When the Al vacancy in α-Al2O3 in R-3c, #167 (net magnetization 3 μB (q = +2), 2 μB (q = +1)) is calculated with HSE06 (remark: the same atoms are lower as another defect), the (2+/+) double donor level above the valence band is 0.73 eV and the (2+/+) double donor level below the conduction band is 7.38 eV. We ran ωB97M-V//ωB97X-D3(BJ) on HfF(OH)2⁻ formation by electron attachment to gas-phase HfF2(OH)2 with loss of a neutral fluorine atom (remark: not checked against measurements) and found that its thermodynamic threshold (T = 0 K) is 6.27 eV. We ran PBEsol + dilute-defect thermodynamics on W5Si3 in I4/mcm, #140 (0.2 atomic percent excess tungsten) (remark: the same calculation in r2SCAN missed its lab check on diffusion in compounds) and found that its effective diffusion activation energy, Si vacancy mechanism, c direction, 300 °C, including vacancy formation and migration is 1.67 eV, its effective diffusion activation energy, W vacancy mechanism, c direction, 300 °C, including vacancy formation and migration is 3.60 eV and its effective activation energy of Si interstitial diffusion along the c axis at 300 °C (formation + migration) is 5.65 eV. When a Zn atom (with a share of the trapped electrons; neighbours O at 1.98, 2.06 and 2.10 Å; nearest metal Zn at 2.62 Å; 4.12 Å from the defect) at interstitial H (charge -1; as a hydroxyl; nearest metals Zn at 2.0 Å, In at 2.4 Å, In at 2.7 Å, In at 2.7 Å and In at 3.0 Å) in amorphous In-Zn-O with In:Zn = 1:1 is calculated with r2SCAN (remark: such values missed their lab check; a learned potential made the glass; metals trap two of the electrons, and in HSE06 such forms are almost never as stable as charge +1), the ⁶⁷Zn NMR quadrupolar coupling parameter C_Q is -18.2 MHz and the η_Q is 0.16. When the surface reaction CH2NH2_ads → CHNH2_ads + H_ads on single-crystal Co(0001) is calculated with harmonic transition-state theory on optB88-vdW//rev-vdW-DF2 (remark: the same calculation in rev-vdW-DF2 missed its lab check on barriers), the log10 of the forward rate coefficient in s⁻¹ at 200 °C is 7.7, the log10 of the forward rate coefficient in s⁻¹ at 300 °C is 8.5, the log10 of the forward rate coefficient in s⁻¹ at 400 °C is 9.2 and the log10 k_b (s⁻¹ per site, unit coverages) at 300 °C is 8.1. We ran r2SCAN on the O vacancy in low quartz (SiO2) (charge +2, atom: Si with 3 O at 1.54 to 1.56 Å, 2.2 Å from the defect) and found that its Si Bader charge q (ground state) is 3.15 e and its change in Si Bader charge relative to the perfect crystal is -0.08 e. We ran scalar-relativistic PBE0 on the K + Ga system (two neutral atoms in free space) (lowest electronic state found, relative to the separated-atom limit) (remark: not checked against measurements) and found that its interaction energy at a separation of 0.2 Å is 10940.1 eV, its interaction energy at a separation of 0.25 Å is 6691.9 eV, its interaction energy at a separation of 0.3 Å is 4314.1 eV, its interaction energy at a separation of 0.35 Å is 2930.8 eV, its interaction energy at a separation of 0.4 Å is 2087.0 eV and its interaction energy at a separation of 0.45 Å is 1535.5 eV. We ran PBEsol on the amorphous phase of PtAl (prepared by the melt-quenching technique) (remark: a learned potential made the glass) and found that its DOS at the Fermi level is 0.30 states/(eV atom) and its energy above the P213 crystal is 0.221 eV/atom. When the gas-phase dissociation Ti(OMe)3 → Ti(OMe)2 + OCH3 is calculated with PBE0-D3(BJ)//ωB97X-D3(BJ) (remark: not checked against measurements), the BDE(0 K) is 4.44 eV. We ran transition-state theory on r²SCAN+rVV10 on the reaction Ru(EtCp)(NC4H4) → Ru(EtCp)* + NC4H4* (Ru(EtCp)(NC4H4) = (ethylcyclopentadienyl)(pyrrolyl)ruthenium) on W(110) (clean surface) (10 Pa gas pressure, 1.13 nm² cell) (remark: this method missed its lab check on sticking probabilities; a higher saddle may lie on the way; crowded by its periodic images; the adsorbed molecule has a nearly broken bond) and found that its base-10 logarithm of the Arrhenius A factor for reaction from the adsorbed precursor state in s⁻¹ at 250 °C is 13.2 and its log10 of the first-order rate constant for reaction of the adsorbed species, in s⁻¹, at 250 °C is -0.2. When a Ga atom (bonded to 5 O at 1.86 to 2.11 Å) in amorphous Ga-Zn oxide (Ga:Zn = 1:1) (defect-free, quenched sample 2) is calculated with r²SCAN with semicore states (remark: such values missed their lab check; a learned potential made the glass), the ⁷¹Ga quadrupole coupling C_Q (eQV_zz/h) is -16.4 MHz. We ran r²SCAN+rVV10 on wurtzite AlN with Zr on 18.8% of the cation sites and compensating vacancies on 6.25% of the cation sites (stress-free, one quasi-random Al36Zr9N48 cell) and found that its volume per cation is 22.30 Å^3, its c/a ratio is 1.541 and its mean u parameter is 0.4008. We ran TASK on r²SCAN geometries on Si3Ge (P-4m2) doped with phosphorus to 1.5×10²¹ atoms/cm³ (occupying 4.17% of the Si sites) (ordered alloy, periodic array of neutral dopants, site beside 4 Si, at the undoped r2SCAN lattice, site symmetry -42m, no spin-orbit coupling) (remark: not checked against measurements; another form is close in energy, and other methods may prefer it) and found that its carrier group velocity at the Fermi surface divided by that of the pristine host band, corrected for the array's zone folding is 0.98, its Bloch spectral weight of the unfolded band at the Fermi level E_F is 97 %, its site-projected band weight on P (Fermi surface) is 4.8 % and its Fermi-surface band character from the original atom on the dopant site, before substitution is 2.0 %. When CH3CCHC(CH3)O* → CH3CCHCCH3* + O* on Al/Rh-terminated RhAl(110) is calculated with RPBE//rev-vdW-DF2 (remark: not checked against measurements), the reaction energy for separately adsorbed reactants and products is -0.26 eV. When the reaction SiClOC(CH3)(CHC(CH3)(O))* → SiOC(CH3)(CHC(CH3)(O))* + Cl* on Ni/Si-terminated NiSi(010) (axes b < a < c) is calculated with optB88-vdW//rev-vdW-DF2 (remark: not checked against measurements), the reaction energy for separately adsorbed reactants and products is 0.21 eV. We ran harmonic transition-state theory on rev-vdW-DF2 on the splitting of CHCHC* into CHC* and CH* on the tetragonal MoSi2(112) surface with silicon as the outermost layer (remark: this method missed its lab check on barriers; the surface itself rearranges; a much lower path may exist) and found that its log10 k_b (s⁻¹ per site, unit coverages) at 300 °C is -6.7. When Mo interstitial in a-Ru46W28N26 (relaxed from the largest voids, site-averaged) is calculated with PBEsol on r²SCAN geometries (remark: not checked against measurements; a learned potential made the glass), the heat of solution relative to bulk Mo is 0.04 eV. When an ordered monolayer of the phosphonic acid C4H11O3P (R-PO(OH)2 → RPO3* + H2, R = butyl) on adsorbate-free Cu(100) surface (surface density 3.94 molecules per nm², 1 in each cell) is calculated with r²SCAN+rVV10 on rev-vdW-DF2 geometries (remark: not checked against measurements), the reaction energy per molecule relative to the uncoated surface and gas-phase molecules (negative = favorable) is -1.98 eV and the φ (uncoated substrate) is 4.66 eV. When SiHN(C(CH3)(NCH3))(CH3) adsorbed on Ru(10-11) is calculated with optB88-vdW//rev-vdW-DF2 (remark: the same calculation in rev-vdW-DF2 missed its lab check; some starts fell apart, so it may be short-lived), the formation energy w.r.t. CH4(g) + NH3(g) + SiH4(g) + H2(g) is 0.30 eV. We ran PBE0-D3(BJ) on the gas-phase reaction Si(NCO)4 + HF → SiF(NCO)3 + HNCO and found that its imaginary frequency of the transition state (absolute value) is 842 cm⁻¹, its F-H distance of the breaking bond at the TS is 1.279 angstrom, its Si-N distance of the breaking bond at the TS is 1.853 angstrom, its forming N-H bond length in the transition state is 1.156 angstrom and its forming Si-F bond length in the transition state is 1.925 angstrom. We ran r²SCAN ΔSCF on r²SCAN+rVV10 geometries on a C atom (bonded to 3 H and C; C-C 1.52 Å) of intact adsorbed SiH3(NiPr2) on bare a-InGaZnO4 surface (at a coverage of 0.86/nm²) (remark: its lab check passed, but had no case like this; one small patch, and a learned potential made the glass; partly dissociated, with a bond stretched by over 18%; at best metastable, as a reacted form is lower; a bond of the surface opens) and found that its C 1s binding energy (referenced to the vacuum level of the adsorbate-free surface, calibrated to one measured line) is 291.19 eV. We ran ωB97M-V//ωB97X-D3(BJ) on the process AlCl2Br(g) + e⁻ → AlCl2(g) + Br⁺(g) + 2e⁻ (remark: not checked against measurements) and found that its thermodynamic threshold (T = 0 K) is 15.94 eV. We ran ωB97M-V/SMD//B3LYP-D4 with 12 explicit outer waters on TaO(C6H4O2)(OH)2(H2O)⁻ (aq) (octahedral, singlet, ligand bound by 2 phenolic O; ligand, in any protonation state: catecholate) and found that its intrinsic atomic orbital charge summed over the explicit outer waters is -0.13 e. When the Fe + Hf system (two neutral atoms in free space) (lowest electronic state found, relative to the separated-atom limit) is calculated with scalar-relativistic PBE0 (remark: not checked against measurements; lacks spin-orbit coupling, which matters here), the interaction energy at a separation of 1.6 Å is 1.508 eV and the interaction energy at a separation of 1.8 Å is -0.545 eV. When a Ge-for-Si substitution in beta-Si3N4 (lowest-energy structure taken separately for each charge) is calculated with r2SCAN (remark: not checked against measurements), the (0/2-) transition level above the valence band is 4.01 eV, the linear pressure coefficient of ε(0/-2) − E_VBM is 8 meV/GPa and the pressure dependence of the (0/-2) level depth below E_C, d(E_C − E_T)/dP is 6 meV/GPa. When a Zn atom (bonded to 4 O; 2.90 Å from the defect) at interstitial H (charge +1; as a hydroxyl; nearest metals Zn at 2.3 Å, Zn at 2.4 Å, Zn at 2.8 Å, In at 2.9 Å and Zn at 2.9 Å) in amorphous In-Ga-Zn oxide (In:Ga:Zn = 4:2:3) is calculated with LAK on r²SCAN geometries (remark: such values missed their lab check; a learned potential made the glass), the ⁶⁷Zn NMR quadrupolar coupling parameter C_Q is -11.1 MHz. We ran r²SCAN + Boltzmann transport with a constant relaxation time on D024 ZrPt3 in P6_3/mmc, #194 (structure optimized with r2SCAN) (remark: this method missed its lab check on Hall coefficients for a constant mean free path; a component's sign depends on the scattering that is assumed; so anisotropic that a polycrystal's value can lie far from the mean) and found that its ordinary Hall coefficient for B ∥ a and ω_cτ ≪ 1 at 295 K (R_H < 0 for electrons) is 22.5 ×10⁻¹⁰ m³/C, its 295 K low-field ordinary Hall coefficient (B along c, electrons negative, holes positive) is 67.0 ×10⁻¹⁰ m³/C and its orientationally averaged weak-field ordinary Hall coefficient at 295 K is 37.3 ×10⁻¹⁰ m³/C. When HNMe2 adsorbed on bare α-MoO3(010) (intact molecule, surface coverage 0.77 nm^-2) is calculated with r²SCAN+rVV10 (remark: the gap nearly closes, so it's sensitive to the cell and method), the deformation energy of the surface is 0.03 eV, the molecular deformation energy on adsorption is 0.08 eV, the adsorbate-surface interaction energy E_int at the adsorbed geometry is -0.56 eV and the adsorption energy contribution from nonlocal vdW correlation is -0.20 eV. We ran ωB97X-D3(BJ) on gaseous SiCl3⁺ (singlet, cation of: silicon trichloride) and found that its central atom–ligand distance d(Si–Cl) is 1.942 angstrom and its angle between two Si–Cl bonds is 120 degrees. We ran PBE0-D3(BJ)//ωB97X-D3(BJ) on gaseous WCl2 (name: tungsten dichloride) (remark: a ground state's spin is unsure) and found that its spin-state splitting E_triplet − E_quintet (no ZPE) is 0.47 eV. We ran PBEsol on r²SCAN+rVV10 geometries on a free-standing (001) slab of polar orthorhombic (Pca21) HfO2 with 3 cation layers (polar axis along c, 1×2 supercell, 1 O²⁻ transferred from the negative to the positive surface per 52 Å²) (remark: not checked against measurements; it may have no barrier to the lower form; only metastable) and found that its surface energy γ (mean of both faces) is 2.0 J/m², its ΔE_tot w.r.t. the bulk P21/c phase is 1136.7 meV per cation, its per-pair energy of adding charges to the surfaces of the bare film (negative means energetically favourable) is -2.163 eV and its E_vac(P+ face) − E_vac(P− face) is 0.71 eV. When yttrium on the rhodium sublattice at the γ_us configuration for (111) slip by 1/6[11-2] in Rh in Fm-3m, #225 is calculated with PBEsol on r²SCAN geometries (remark: not checked against measurements), the ΔE_seg (site adjacent to the fault plane, nearest position, negative = segregation favored) is -0.311 eV.